DFT results

short-circuited Mo(110)/Hf0.5Zr0.5O2(001)/Mo(110) capacitor with a polar Pca2_1 film, 8 cation planes thick, ordered alloy, bcc Mo strained to fit the film, abrupt single-domain model, polarization counted from cubic fluorite, with 1/2 O removed and 1/2 N added for each outermost cation at its top interface, polarized away from the top interface
functional: r2SCAN+rVV10
remark: not checked against measurements
Φn(top interface) − Φn(stoichiometric top interface): -0.12 eV

short-circuited Ru(0001)/Hf0.5Zr0.5O2(111)/Ru(0001) capacitor with a polar Pca2_1 film, tFE = 6 cation layers, ordered cations, hcp-Ru strained to the FE lattice, abrupt monodomain model, P vs. cubic fluorite, 1/2 extra N per outermost cation at the FE/top electrode interface, Pup state
functional: RPBE on r2SCAN+rVV10 geometries
remark: not checked against measurements
Φn(top interface) − Φn(stoichiometric top interface): 0.13 eV